With GGA-PBEsol, we obtain for a single W adatom on Sb-substituted Ru(0001) (Sb in 1/4 of the top layer) (remark: the added element's arrangement is assumed) a shortest interatomic distance to Ru at the top of the lowest hopping barrier of 2.21 Å, a saddle-point height over the outermost atom of the clean surface, lowest-energy hopping path of 1.25 Å, a q_Bader(TS), lowest-barrier hop of 0.42 e and an absolute value of the Hirshfeld-projected spin moment on the adatom, easiest-hop TS of 0.00 μB.